With DD-RSH-CAM, we obtain for Nb_{C} in 4H-carborundum (P63mc, no. 186) (on the 2a site with 4 Si neighbours at a mean 1.89 Å) a luminescence band width at 300 K for capture of an electron by the defect with charge +2 of 0.37 eV.